[all-electron r2SCAN ΔSCF on r2SCAN+rVV10 geometries] gaseous zirconium tetrachloride (ZrCl4), Cl atom (bonded to Zr; one of 4 alike), molecule in isolation (remark: its lab check passed, but lacked some of these elements): Cl 2p3/2 XPS chemical shift referenced to the Cl atom bonded to H in the free HCl molecule = -1.36 eV
[DD-PBE0 on HSE06 geometries] monoclinic ZrO2 (P21/c), Ga on Zr's site next to Ta on Zr's site, charge -1, spin 1/2, about C1 symmetry, nucleus: Ga with 6 O at 1.92 to 2.23 Å, part of the defect, 3.71 Å from the atom with the most spin (remark: the isotropic part lacks core polarization): isotropic hf interaction constant a of ⁶⁹Ga = 34.1 MHz, b(⁶⁹Ga) (axial hf term, A∥ = a + 2b) = 0.62 MHz
[r2SCAN+rVV10] a 6-layer stack of MoS2 in AbA BcB CaC BcB CaC BcB stacking, sites lettered from the bottom, anions in capitals (remark: not checked against measurements): interlayer binding energy per van der Waals gap = 22.18 meV Å⁻²
[rev-vdW-DF2//r2SCAN+rVV10] dimer-reconstructed diamond(100)-(2×1) capped with one H per dimer atom, etch step (*C)2(*CH)CH + HF(g) + HF(g) → (*C)2(*CH)CF + HF(g) + H2(g) (HF replacing H, with a second HF as the proton's relay), in-plane cell area of 1.01 nm² (remark: r2SCAN+rVV10 missed its lab check on barriers; the saddle may be that of another motion): ΔE‡ relative to the adsorbed reactants = 3.00 eV, saddle-point energy relative to the separated-reactant asymptote = 2.54 eV, reverse barrier from the adsorbed products = 2.31 eV
[DFT (PBEsol)] Al3Nb (I4/mmm), pair made of interstitial hydrogen and a vacant niobium site (H_i–Va_Nb), D0₂₂ phase (remark: not checked against measurements): formation energy relative to the most stable H site in the extreme Al-rich limit, where a native defect has zero formation energy = 0.00 eV, formation energy relative to the most stable H site in the extreme Nb-rich limit, where a native defect has zero formation energy = 2.80 eV, relative formation energy of H (most stable site = 0) at chemical potentials midway between the two limits = 1.27 eV
[DFT (PBEsol)] HfSiO4 (I41/amd), interstitial Ta, in the lowest form on its migration path (remark: a rival form or path lies close; not checked against measurements): V_rel (q = +2, EF = VBM) = 13.9 Å³, relaxation volume in charge state +2 with the Fermi level at the conduction band minimum = 21.2 Å³
[rev-vdW-DF2 with spin-orbit coupling] a 6-layer stack of BN in Ab Ca Ab Bc Ca Ab stacking, sites lettered from the bottom, anions in capitals (remark: not checked against measurements): difference in mean electrostatic potential at the atomic sites (layer 2 minus layer 1, counted from the bottom) = -102.9 mV, difference in mean electrostatic potential at the atomic sites (layer 3 minus layer 2, counted from the bottom) = 138.0 mV, difference in mean electrostatic potential at the atomic sites (layer 4 minus layer 3, counted from the bottom) = 141.9 mV, difference in mean electrostatic potential at the atomic sites (layer 5 minus layer 4, counted from the bottom) = 140.0 mV, difference in mean electrostatic potential at the atomic sites (layer 6 minus layer 5, counted from the bottom) = 108.0 mV
[LAK on r2SCAN geometries] amorphous InGaZnO_x (In/Ga/Zn molar ratio 3/1/1), O atom (bonded to 2 In, 1 Ga and 1 Zn at 1.86 to 2.53 Å), defect-free, melt-quenched sample 7 (remark: such values missed their lab check; a learned potential made the glass): C_Q(¹⁷O) = 2.11 MHz
[PBE0-D3(BJ)/SMD//B3LYP-D4] breaking of the Si-O bond in SiF3-OH with H2PO4⁻ as the aqueous etching species, 3 additional explicit H₂O, etchant at 1 mol L⁻¹, associative reaction path (remark: this method missed its lab check): reactant-complex free energy at 25 °C, referenced to the free reactants = -1.6 kJ mol⁻¹, ΔG_TS1 relative to the sum of the isolated reactants (Si–O bond making, T = 25 °C) = 9.7 kJ mol⁻¹, Gibbs energy change from the separated reactants to the first intermediate (adduct) at 25 °C = -17.1 kJ mol⁻¹, Gibbs free energy change from the separated reactants to the second intermediate, an adduct, at 25 °C = 7.2 kJ mol⁻¹, Gibbs free energy of TS3 (Si-O bond cleavage) relative to the separated reactants at 25 °C = 25.5 kJ mol⁻¹, Gibbs free energy of the product complex relative to the separated reactants at 25 °C = 17.0 kJ mol⁻¹
[DFT (r2SCAN)] amorphous InGaZnO_x (In/Ga/Zn molar ratio 1/4/1), H atom (neighbours In at 1.78 Å (which has 5 O); nearest O at 2.53 and 2.65 Å) at an O vacancy holding two H (charge 0; as two H on metals; the missing O was bonded to 1 In, 1 Ga and 1 Zn; nearest metals Zn at 2.1 Å, Ga at 2.2 Å, In at 2.6 Å, Ga at 2.8 Å and Zn at 3.1 Å) (remark: such values missed their lab check, which had only other elements; a learned potential made the glass): quadrupolar coupling C_Q(²H) = 0.049 MHz, asymmetry parameter of the nuclear quadrupole interaction = 0.15
[harmonic transition-state theory on RPBE//rev-vdW-DF2] cyclo[CCH2CHCHCHCHCH2CH]* dissociating to cyclo[CCCH2CHCHCHCHCH2]* + H* on the θ-phase CuAl2(101) surface with Al/Cu termination (remark: the surface itself rearranges): lg(k_fwd/s⁻¹) at 200 °C = 3.8, lg(k_fwd/s⁻¹) at 300 °C = 5.7, lg(k_fwd/s⁻¹) at 400 °C = 7.1
[DFT (PBEsol)] 8-formula-unit SrZrO3 perovskite supercell with 1 Mg substituted for Sr, at zero stress, Pm phase, pseudocubic a ≤ b ≤ c (remark: the same calculation in PBEsol on the r2SCAN+rVV10 structure missed its lab check): aa component of the electronic dielectric tensor = 4.66, ion-clamped dielectric constant along b = 4.59, electronic (ion-clamped) permittivity along c = 4.59
[transition-state theory on r2SCAN+rVV10] otherwise clean InP(111)A-2×2, reaction C2H5* → H* + C2H4(g) (β-hydride elimination; the group's β H atom goes to a surface P atom that is bonded to its site) at two bonded surface atoms (In-C2H5 and bare P), surface supercell of 1.80 nm² (remark: not checked against measurements): base-10 logarithm of the barrier-crossing rate constant in s⁻¹ at 400 °C = 4.8, base-10 logarithm of the barrier-crossing rate constant in s⁻¹ at 550 °C = 6.3, base-10 logarithm of the barrier-crossing rate constant in s⁻¹ at 700 °C = 7.3
[hybrid DFT (HSE06)] amorphous HfO2 on amorphous InGa3Zn2O8, Hf atom (bonded to 8 O at 1.99 to 2.40 Å; 3.2 Å from the defect's centre; 2.9 Å into the amorphous HfO2 from the interface) at an O vacancy with added N (charge +4; spin moment 1 μB; 0.3 Å into the amorphous HfO2 from the interface) in a stack (remark: one small model of the interface; includes a wider rearrangement of the stack; atoms move off their sites): Hf IAO charge (ground state) = 1.56 e
[DFT (PBEsol)] amorphous SiO2 surface model (OH coverage = 4.1 nm⁻²), band of the antisymmetric C-H stretch of CH3 bonded to O (the higher in wavenumber of 2 such; 3 modes per cell) at the reacting site after the step O-H* + O-Hf(OMe)3* → (O)2Hf(OMe)2* + MeOH (earlier: Hf(OMe)4 monomer binds at O-H and loses OMe as MeOH), simulation cell of 1.5 nm² (remark: one small patch, and a learned potential made the glass; the product may have lower forms): mean internuclear distance r of the bonds taking part in the stretch = 1.106 Å
[hybrid DFT (HSE06)] HfZrO4 (Pc), pair made of a nitrogen-for-oxygen substitution and a tungsten-for-hafnium substitution (NO–WHf), polar orthorhombic phase, Hf and Zr in alternate (001) planes, charge 0, spin 1/2, on the O site with 2 Hf and 1 Zr at a mean 2.11 Å, about C1 symmetry, nucleus: N with 1 W at 1.77 Å, 1 Hf at 2.26 Å and 1 Zr at 2.33 Å, part of the defect, 1.77 Å from the atom with the most spin: ¹⁴N Fermi contact hyperfine constant = -4.05 MHz, ¹⁴N dipolar HFCC A_dip (A∥ = A_iso + 2A_dip) = 1.57 MHz, ¹⁴N quadrupole coupling constant e²qQ/h = -1.86 MHz, nuclear quadrupole coupling asymmetry η = 0.32, spin-up minus spin-down electron count in the atom's Voronoi cell = -0.045 electrons, site-projected net spin of s character (PAW sphere) = -0.002 electrons
[rev-vdW-DF2//r2SCAN+rVV10] amorphous Si3N4 with 4.3 NH2 and 4.3 NH per nm², etch step (*N)3Si(NH2) + HCl(g) → (*N)3SiCl + NH3(g) (HCl replacing NH2), at the Si that starts bonded to N at 1.73, N at 1.73, N at 1.79 and N at 1.79 Å, whose 1.73 Å bond breaks, 1.16 nm² cell (remark: not checked against measurements; a proton is already shared or passed in the adsorbed state; one patch of a glass that a learned potential made; one site of one small amorphous model; the surface is metastable, as it has a lower form): adsorption energy of the pre-reaction complex (negative if exothermic) = -1.30 eV
[r2SCAN with half a core hole] amorphous InGaZnO4, hydroxyl's O at interstitial H (charge +1) (remark: such values missed their lab check; a learned potential made the glass; some sites aren't minima in HSE06; some sites include a lasting rearrangement of the glass): O K-edge onset (σ = 0.25 Mb, 1 eV broadening, calibrated to expt. ZnO peak, avg. of 66 sites) = 533.67 eV, lower end of the range of oxygen K-edge onsets across 66 sites (defined at 0.25 Mb, 1 eV spectral broadening, energy axis calibrated with the measured ZnO peak) = 532.25 eV, highest O K-edge XAS onset energy among 66 sites (at a cross section of 0.25 Mb, broadened by 1 eV, aligned to the experimental ZnO peak) = 534.78 eV, O K-edge NEXAFS onset scatter (1σ, N = 66 sites) = 0.48 eV
[PBEsol on HSE06 geometries] beta-Ga2O3, lithium-for-gallium substitution (LiGa), charge +1, spin 3/2, on the Ga site with 4 O at a mean 1.84 Å, about Cs symmetry, nucleus: O with 1 Li at 1.93 Å and 2 Ga at 2.03 Å, with the most spin (remark: the ground state is unsure): Fermi contact hyperfine coupling a_iso of ¹⁷O = -8.61 MHz, anisotropic part b of the ¹⁷O hyperfine interaction (A∥ = a_iso + 2b) = -33.5 MHz, eQV_zz/h at the ¹⁷O nucleus = -9.76 MHz, spin-up minus spin-down electron count in the atom's Voronoi cell = 0.730 electrons
[r2SCAN-D4/SMD//B3LYP-D4] the aqueous cleavage of the Si-N bond of Si(SiH3)3-NHSiH3 (a cluster model of silicon-rich nitride) by HF with H3O⁺, 3 further explicit waters, etchant at 1 mol/L, its parts already together, associative path (remark: this method missed its lab check; the change with temperature is unreliable; ωB97M-V's Si-N barriers are far below those from measured etch rates): log10 of the Eyring rate constant per bond (s⁻¹) at 80 °C and 1 M preassociated etchant = 7.7
[ωB97X-D3(BJ)] Ta(CH3)3Cl2 + SiCl3 → Ta(CH3)3Cl + SiCl4 (abstraction, gas phase): ΔrS(298 K, 1 bar) = 8.6 J/(mol K), zero-point vibrational energy contribution to the heat of reaction = -5.2 kJ mol⁻¹
[harmonic transition-state theory on optB88-vdW//rev-vdW-DF2] reaction Hf(N(CH3)2)2(NH3)(Cp)* → Hf(N(CH3)2)(NH3)(Cp)* + N(CH3)2* on Hf/N-terminated HfN(100) (remark: the same calculation in rev-vdW-DF2 missed its lab check on barriers; the barrier may be too low, as DFT didn't follow the whole path): lg(k_fwd/s⁻¹) at 200 °C = 4.5, lg(k_fwd/s⁻¹) at 300 °C = 6.0, lg(k_fwd/s⁻¹) at 400 °C = 7.0, common logarithm of the rate constant of the back reaction in s⁻¹ per site, at 300 °C and unit coverages = 3.4
[rev-vdW-DF2] clean (111) surface of iridium, band of the Mo-Cl stretch of Cl bonded to Mo (one mode per cell) at the reacting site after the step MoO2Cl2 → MoO2Cl* + Cl*, simulation cell of 1.0 nm² (remark: such values missed their lab check in r2SCAN+rVV10; the product may have lower forms): harmonic wavenumber = 411 cm-1
[r2SCAN on r2SCAN+rVV10 geometries] (111)-oriented TiN with one NH on every N site of the next growth layer, Si atom (in Cl3Si; bonded to 3 Cl, and to N of the surface) of the adsorbed product of the step N-H* + SiCl4 → N-SiCl3* + HCl, areal coverage of 1.08 per square nanometer (remark: an idealized termination; the product may have lower forms): ground-state partial charge on Si from Bader analysis = 2.90 e, Bader charge of Si with the core hole (hole charge included) = 2.21 e, number of electrons gained by the adsorbate on core-hole formation from Bader analysis, which overestimates the charge transfer = 0.94